Computed values

Co2AlGe [Fm-3m, no. 225], gallium on the aluminum site, 1 of 8 replaced | r2SCAN | density of states N(E) averaged over approximately EF ± 0.4 eV: 0.308 states/eV per atom | near-EF spin polarization: 34.79 % | total spin moment ms of the cell: 11.16 μB | maximum local spin moment: 0.816 μB
Hf6RuIn2 [P-62m, no. 189] | r2SCAN | density of states N(E) averaged over approximately EF ± 0.4 eV: 0.947 states/eV per atom
Nb5Si3 [Fmmm], Ge substituting for Si (9-fold site), 1 in 12 | r2SCAN+SOC | density of states N(E) averaged over approximately EF ± 0.4 eV: 0.392 states/eV per atom
ZrMnP [Pnma, no. 62] | r2SCAN | density of states N(E) averaged over approximately EF ± 0.4 eV: 0.386 states/eV per atom | near-EF spin polarization: -14.59 % | maximum local spin moment: 2.567 μB
cubic Laves phase YbNi2, neutral ytterbium-site vacancy, 24-atom supercell | PBEsol (remark: doubtful: the average over energy may be far from the value at the Fermi level itself, and can even change the other way) | density of states N(E) averaged over approximately EF ± 0.4 eV: 4.704 states/eV per atom | near-EF spin polarization: -15.26 %
VNi2Al [Fm-3m, no. 225] | r2SCAN+rVV10 | density of states N(E) averaged over approximately EF ± 0.4 eV: 0.917 states/eV per atom
InAuNiSn [P3m1], neutral Ni vacancy (next to 2 Au and 6 Sn), 36-atom cell | HSE06 | density of states N(E) averaged over approximately EF ± 0.4 eV: 0.393 states/eV per atom
CaPd6Cu6 [C2/m, no. 12], neutral palladium-site vacancy (site 2 of 3), 26-atom supercell | r2SCAN | density of states N(E) averaged over approximately EF ± 0.4 eV: 0.329 states/eV per atom
TiTaAl4 [I-4m2] | MVS | density of states N(E) averaged over approximately EF ± 0.4 eV: 0.422 states/eV per atom
Mg2PdNi [P4/mmm, no. 123], aluminum on the magnesium site, 1 of 16 replaced | HSE06 | density of states N(E) averaged over approximately EF ± 0.4 eV: 0.274 states/eV per atom
CaMnRuGe2 [I-4m2, no. 119], zirconium on the calcium site, 1 of 5 replaced | PBEsol | density of states N(E) averaged over approximately EF ± 0.4 eV: 0.509 states/eV per atom | near-EF spin polarization: -5.20 % | total spin moment ms of the cell: 13.07 μB | maximum local spin moment: 2.780 μB
PtCoO2 [R-3m], Ni substituting for Co, 14.3% Ni | r2SCAN+rVV10 | density of states N(E) averaged over approximately EF ± 0.4 eV: 0.240 states/eV per atom | near-EF spin polarization: 33.80 % | total spin moment ms of the cell: 1.757 μB | maximum local spin moment: 1.444 μB
aluminium diboride (AlB2) [P6/mmm, no. 191], fluorine on the boron site, 1 of 36 replaced | BEEF-vdW | density of states N(E) averaged over approximately EF ± 0.4 eV: 0.126 states/eV per atom
MoCo5PtAl [Amm2], neutral Co-on-Mo antisite, 32-atom cell | PBEsol | density of states N(E) averaged over approximately EF ± 0.4 eV: 1.170 states/eV per atom | near-EF spin polarization: -36.74 % | total spin moment ms of the cell: 20.52 μB | maximum local spin moment: 1.766 μB
Mg6Ir2Ag [P-3m1, no. 164], cadmium on the magnesium site (next to 4 Ir and 10 Mg), 1 of 24 replaced | r2SCAN | density of states N(E) averaged over approximately EF ± 0.4 eV: 0.368 states/eV per atom
Ti2NbFe [Cmmm, no. 65] | r2SCAN | density of states N(E) averaged over approximately EF ± 0.4 eV: 0.785 states/eV per atom | Hill-averaged shear modulus GH: 59.32 GPa | isotropic Young's modulus in the Voigt–Reuss–Hill (VRH) scheme: 158.9 GPa | Poisson's ratio (Voigt–Reuss–Hill average): 0.339 | longitudinal sound velocity vl (polycrystalline): 6.036 km/s | polycrystalline shear wave velocity: 2.976 km/s